Calculated properties

La₂AgCu (space group Pmn2₁), (100) facet, 4.7 Å film
functional: DFT-r2SCAN
DOS near E_F (about ±0.2 eV): 1.135 states/eV per atom

HfAuAg (space group P4/nmm)
functional: DFT-PBEsol
DOS near E_F (about ±0.2 eV): 0.455 states/eV per atom
G_H: 54.14 GPa
Hill Young's modulus E_H: 144.1 GPa
c11: 178.6 GPa
c12: 129.5 GPa
c13: 117.4 GPa

Pt₃AuZn₂ (space group P4/mmm), (110) facet, 6.0 Å film
functional: DFT-PBEsol
remark: doubtful
DOS near E_F (about ±0.2 eV): 0.384 states/eV per atom

SrMgAu5 (space group I-4m2)
functional: HSE12
DOS near E_F (about ±0.2 eV): 0.293 states/eV per atom

Ba2CuO4 (space group I4/mmm)
functional: rev-vdW-DF2
DOS near E_F (about ±0.2 eV): 0.585 states/eV per atom

Ta₄WRu, (110) slab, about 9 Å thick, with Co for the outermost Ru
functional: HSE12s
remark: doubtful
DOS near E_F (about ±0.2 eV): 0.537 states/eV per atom

Y3NiZn2Al3 (space group P-62m), (10-10) surface, 18.0 Å film
functional: DFT-r2SCAN
DOS near E_F (about ±0.2 eV): 0.654 states/eV per atom

Pd₂NiAu (space group R3̄m), (112̄0) facet, 4.1 Å film
functional: DFT-PBEsol
DOS near E_F (about ±0.2 eV): 1.381 states/eV per atom
spin polarization near the Fermi level: -68.24 %
largest local magnetic moment (spin contribution): 0.968 μ_B

Y2NiSi2 (space group C2/m)
functional: DFT-PBEsol
DOS near E_F (about ±0.2 eV): 0.806 states/eV per atom

LaAu6 (space group C2/c), (010) surface, 7.8 Å film
functional: r²SCAN+SOC
DOS near E_F (about ±0.2 eV): 0.343 states/eV per atom

NbPtSi (space group Pnma), (110) facet, 6.6 Å film
functional: DFT-r2SCAN
DOS near E_F (about ±0.2 eV): 0.521 states/eV per atom

Sc₃RuAl₃Sn₂ (space group P6̄2m)
functional: DFT-PBEsol
DOS near E_F (about ±0.2 eV): 0.339 states/eV per atom
G_H: 57.47 GPa
Hill Young's modulus E_H: 143.0 GPa
c11: 151.8 GPa
c12: 53.73 GPa
c13: 66.92 GPa

Ta₃MoAs₃P (space group Cm), (010) facet, 8.4 Å film
functional: r²SCAN+SOC
DOS near E_F (about ±0.2 eV): 0.480 states/eV per atom

Mg₃PtPd (space group Cmcm), (001) facet, 9.1 Å film
functional: DFT-PBEsol
DOS near E_F (about ±0.2 eV): 0.382 states/eV per atom

AuIn, (001) film, about 13 Å thick
functional: DFT-r2SCAN
remark: doubtful
DOS near E_F (about ±0.2 eV): 0.347 states/eV per atom

V₂WRh (space group P4/mmm), (110) facet, 8.6 Å film
functional: rVV10
DOS near E_F (about ±0.2 eV): 1.033 states/eV per atom

SmTl (space group Pm3̄m), (110) facet, 5.5 Å film
functional: DFT-PBEsol
DOS near E_F (about ±0.2 eV): 5.660 states/eV per atom
spin polarization near the Fermi level: 89.26 %
largest local magnetic moment (spin contribution): 5.828 μ_B

Ti₃Co₂Cu, (110) slab, about 8 Å thick, with Ir for the outermost Co
functional: DFT (LDA)
DOS near E_F (about ±0.2 eV): 1.064 states/eV per atom
largest local magnetic moment (spin contribution): 0.008 μ_B

SrMgAg₅ (space group I4̄m2), (100) facet, 3.6 Å film
functional: MS-B86bl
DOS near E_F (about ±0.2 eV): 0.390 states/eV per atom

ZrTaW₂C₄ (space group P2₁/m), (010) facet, 7.8 Å film
functional: optB88-vdW
DOS near E_F (about ±0.2 eV): 0.433 states/eV per atom

Cu₂Ni₃Sn₂ (space group Cm)
functional: HISS
DOS near E_F (about ±0.2 eV): 0.400 states/eV per atom

Y₃ScAg₂ (space group P4/mmm), (110) facet, 10.1 Å film
functional: DFT-HSE06
DOS near E_F (about ±0.2 eV): 0.746 states/eV per atom

Ge₂Si₅C (space group Cm)
functional: r²SCAN+D3(BJ)+SOC
DOS near E_F (about ±0.2 eV): 0.027 states/eV per atom

Rh3Si (space group I4/mcm), (101) surface, 6.5 Å film
functional: HSEsol
DOS near E_F (about ±0.2 eV): 0.593 states/eV per atom

Sc₅Co₂In₄ (space group Pbam), (100) facet, 11.2 Å film
functional: DFT (LDA)
DOS near E_F (about ±0.2 eV): 0.716 states/eV per atom

Sc₂HfIr₃ (space group P4/mmm), (110) facet, 8.8 Å film
functional: DFT-r2SCAN
remark: doubtful
DOS near E_F (about ±0.2 eV): 0.686 states/eV per atom

UPd₂Ge₂ (space group I4/mmm), (100) facet, 6.1 Å film
functional: DFT-PBEsol
remark: not the ground state
DOS near E_F (about ±0.2 eV): 1.873 states/eV per atom
spin polarization near the Fermi level: 69.00 %

ScRh2Si (space group I4/mmm)
functional: mBEEF
DOS near E_F (about ±0.2 eV): 0.261 states/eV per atom
average electron speed at the Fermi level: 6.814 10⁵ m/s

Pd₂AgSn₄ (space group R3̄m), (101̄1) facet, 11.2 Å film
functional: r²SCAN+D3(BJ)
DOS near E_F (about ±0.2 eV): 0.320 states/eV per atom

Ag₄CuS₂ (space group R3̄m)
functional: DFT-PBEsol
remark: doubtful: the average over energy may be far from the value at the Fermi level itself, and can even change the other way
DOS near E_F (about ±0.2 eV): 0.306 states/eV per atom

Mg₄ZrAg₅ (space group P4/mmm), (110) facet, 9.0 Å film
functional: r²SCAN+SOC
remark: doubtful
DOS near E_F (about ±0.2 eV): 0.571 states/eV per atom

PtAu (space group Cmmm)
functional: HSEsol
DOS near E_F (about ±0.2 eV): 0.406 states/eV per atom
average electron speed at the Fermi level: 9.204 10⁵ m/s